DFT results

r2SCAN+rVV10 run on Ca and Ti co-doped wurtzite AlN (16.7% and 16.7% of cation sites, respectively), (0001) growth plane, +1% biaxial strain, disorder represented by a single quasi-random Al32Ca8Ti8N48 supercell finished: average Born effective charge of N perpendicular to the c axis = -2.71 e, mean Z*∥(N), parallel to c = -2.84 e
r2SCAN+rVV10 run on wurtzite Ga0.75Sc0.25N with Gd on 16.7% of the cation sites, stress-free, one quasi-random Ga28Sc12Gd8N48 cell finished: average Born effective charge of N perpendicular to the c axis = -2.90 e, mean Z*∥(N), parallel to c = -3.06 e